Calculated properties

Formula & Symmetry & Functional & Occupation n_4p per Ga atom & Gallium 4p band centre (filled states only, Fermi level at zero) [eV] \\
\hline
BaSrNiGa & R3m & r2SCAN+rVV10 & 2.9 & -1.93 \\